DFT results

Sc$_{3}$AlO (scandium aluminum oxide) [Cmcm, orthorhombic], (130) facet, Al-terminated, with 3 Sc beneath by r2SCAN → outward shift δz of outer Al atoms with respect to mid-slab -0.10 Å
In$_{0.75}$Fe$_{0.25}$PO$_{4}$ [Cmcm, orthorhombic], statistically disordered mixed crystal by HSE06 → computed bandgap 3.36 eV
Ca3Ir4Ge4 [I-43m], (100) surface, ending in 2 Ir over 2 Ge and, on the other side, ending in 3 Ca over 2 Ir by r2SCAN → mean specific surface energy 1.46 J/m2, mean surface stress (f$_{xx}$ + f$_{yy}$)/2 (tension positive) 0.1 N/m
Ba$_{3}$Sb$_{2}$O (110) [Pbam, orthorhombic], Ba-terminated, with Ba and Sb beneath, from the bulk band edges by r2SCAN+rVV10 → ionization energy 2.77 eV
wurtzite ZnO [P6$_{3}$mc, hexagonal], gallium–lithium complex ($\mathrm{Ga_{Zn}}$–$\mathrm{Li_{Zn}}$) by PBE0 (remark: Li_Zn probably holds its hole too weakly here) → pairing energy for $\mathrm{Ga_{Zn}}^{•}$ + $\mathrm{Li_{Zn}}$′ -> ($\mathrm{Ga_{Zn}}$-$\mathrm{Li_{Zn}}$)$^{×}$ (positive if bound) 0.54 eV
CdSnBr4 [C2/m] by r2SCAN+rVV10 → minimum Cd–Br interatomic distance 2.77 Å, minimum Sn–Br interatomic distance 2.97 Å
Ta$_{2}$PtS$_{6}$ (tantalum platinum sulfide) [C2/m, monoclinic], (20$\bar{1}$) facet, S-terminated, with 2 S beneath by r2SCAN+rVV10 → electron work function 5.69 eV
monoclinic HfO$_{2}$ [P2$_{1}$/c, monoclinic], aluminum–lutetium complex ($\mathrm{Al_{Hf}}$–$\mathrm{Lu_{Hf}}$) by HSE06 (remark: shallow levels aren't counted) → lowest stable q -2 e